First-principles data

| compound | case | theory | remark | result |
|---|---|---|---|---|
| β-Ga$_{2}$O$_{3}$ (C2/m) with 4.17% Nb occupancy of the Ga sublattice (N_Nb = 1.6×10²¹ cm⁻³) | periodic array of neutral dopants, site beside 6 O, at the undoped r2SCAN lattice, site symmetry m | r2SCAN | the same calculation in HSE06 missed its lab check; dopant states pin the Fermi level, so the carrier count is an estimate | SOC-induced change in the optical effective mass (undoped host, rigid-band approximation, same electron concentration) 0.0 % |
| Sb-doped Ge (Fd-3m, 3.12 at.% substitutional Sb, 1.4×10²¹ cm⁻³) | periodic array of neutral dopants, at the undoped r2SCAN lattice, conduction band edge taken at L | r2SCAN | the same calculation in HSE06 missed its lab check | SOC-induced change in the optical effective mass (undoped host, rigid-band approximation, same electron concentration) 0.0 % |
| SnO2 (P42/mnm) with Ta on 4.17% of the Sn sites (1.1×10²¹ cm⁻³) | periodic array of neutral dopants, at the undoped r2SCAN lattice | r2SCAN | the same calculation in HSE06 missed its lab check | SOC-induced change in the optical effective mass (undoped host, rigid-band approximation, same electron concentration) 0.0 % |
| 2H-MoSe2 (P63/mmc) with Re on 12.5% of the Mo sites (2.0×10²¹ cm⁻³) | bulk layered crystal, periodic array of neutral dopants, at the undoped r2SCAN+rVV10 lattice | r2SCAN on r2SCAN+rVV10 geometries | the same calculation in HSE06 missed its lab check | SOC-induced change in the optical effective mass (undoped host, rigid-band approximation, same electron concentration) 2 % |
| In2O3 (Ia-3) with Ta on 3.12% of the In sites (9.5×10²⁰ cm⁻³) | periodic array of neutral dopants, site beside 6 O, at the undoped r2SCAN lattice, site symmetry 2 | r2SCAN | the same calculation in HSE06 missed its lab check; another form is close in energy, and other methods may prefer it | SOC-induced change in the optical effective mass (undoped host, rigid-band approximation, same electron concentration) 0.0 % |
| As-doped 2H-MoSe$_{2}$ (P63/mmc) with 1% of Se sites substituted (3.2×10²⁰ cm⁻³) | undoped r2SCAN+rVV10 cell shape and volume, layered bulk with periodically placed neutral dopants | r2SCAN on r2SCAN+rVV10 geometries | the same calculation in HSE06 missed its lab check | relative SOC shift of the hole optical mass in the pristine crystal under equivalent rigid-band hole doping -1 % |
| heavily doped SiGe (F-43m) with 0.926% substitution of Ge by In ([In] = 2.2×10²⁰ cm⁻³) | chemically ordered alloy, periodic neutral impurities, r2SCAN lattice of the undoped host | r2SCAN | the same calculation in HSE06 missed its lab check | relative SOC shift of the hole optical mass in the pristine crystal under equivalent rigid-band hole doping 18 % |
| InAs (F-43m) with Sn on 3.7% of the In sites (6.6×10²⁰ cm⁻³) | periodic array of neutral dopants, at the undoped r2SCAN+rVV10 lattice | r2SCAN | the same calculation in HSE06 missed its lab check | SOC-induced change in the optical effective mass (undoped host, rigid-band approximation, same electron concentration) 0.0 % |